With r2SCAN, we obtain for WIr2 (space group Immm) a formation enthalpy of -0.24 eV atom⁻¹.
Calculations on a (11-21) slab of UPd₂Al₃ (space group P6/mmm) with r2SCAN yield a surface energy per unit area of 1.67 J m-2.